Co substituting for Ni (6-fold site) in Ti4Ni7Ge6 [Im-3m] (1 in 14) was studied in vdW-DF3-opt1, where its density of states within about 0.4 eV of the Fermi level equals 0.880 states/eV per atom.
A substitutional tantalum impurity at the tungsten site (6-fold site) in W2Hf [P6_3/mmc] (sublattice concentration 1/24) was studied in GGA-PBEsol, where its density of states within about 0.4 eV of the Fermi level equals 0.566 states/eV per atom.
Within HSE, a substitutional calcium impurity at the magnesium site in MgSrBa2 [P4/mmm] (sublattice concentration 1/8) is found to have a density of states within about 0.4 eV of the Fermi level of 1.060 states/eV per atom.
PbO2 [Pnma] was studied in BEEF-vdW, where its density of states within about 0.4 eV of the Fermi level equals 0.586 states/eV per atom.